crystal	space group	system	functional	result
RhPtO4	Cmmm, No. 65	uniaxial [010] strain of +0.75%	PBEsol	d_max from Rh to its first coordination shell 1.972 Å; average lateral strain -0.123 %
Ta3Ru2Rh2Co5	Pmm2, No. 25	(001)-plane biaxial strain: -3%	PBE	d_max from Rh to its first coordination shell 2.708 Å; lattice strain Δd/d0 of the (001) planes 3.216 %
RhCo3	P2_1/m, No. 11	(100)-plane biaxial strain: -1.5%	LDA	d_max from Rh to its first coordination shell 2.604 Å; lattice strain Δd/d0 of the (100) planes 1.441 %
LiRh3	Imm2	+1.6% biaxial strain in the (100) plane	PBE	d_max from Rh to its first coordination shell 2.764 Å; lattice strain Δd/d0 of the (100) planes -0.869 %
RhIrO4	Pmn2_1, No. 31	-	PBEsol	d_max from Rh to its first coordination shell 1.984 Å
Ru2Rh3CoAl6	Pmmm	-1% uniaxial strain along [001]	PBE	d_max from Rh to its first coordination shell 3.008 Å; average lateral strain 0.261 %
LiAg3Rh2O6	C2/m, No. 12	uniaxial [001] strain of +1.5%	PBE	d_max from Rh to its first coordination shell 2.008 Å; average lateral strain -0.596 %
RhCu3	Cmmm, No. 65	(001)-plane biaxial strain: -1.5%	PBEsol	d_max from Rh to its first coordination shell 2.634 Å; lattice strain Δd/d0 of the (001) planes 1.676 %
Rh2NiCu2Al5	C2/m, No. 12	uniaxial [010] strain of +0.8%	PBEsol	d_max from Rh to its first coordination shell 3.018 Å; average lateral strain -0.201 %
Ti3Rh5	Pbam, No. 55	-	r2SCAN	d_max from Rh to its first coordination shell 2.996 Å